Simulation summary

LDA gives BiCu3S3 (R-3) (remark: doubtful) a hole effective mass (harmonic mean over directions) of 0.965 m_0.
GLLB-SC gives BaZnAsF (P4/nmm) (-2.4% uniaxial strain along [100]) a calculated smallest valence-to-conduction band gap at the same k-point of 0.527 eV.
PBE predicts that the indium iron oxide InFeO₃ (Pm-3m) (remark: without LO-TO splitting) has a maximum zone-center phonon frequency (no LO-TO splitting) of 571 cm^-1.
r2SCAN+rVV10 predicts that In2Ge2O5 (P-3m1) has a heat of formation of -1.17 eV/atom.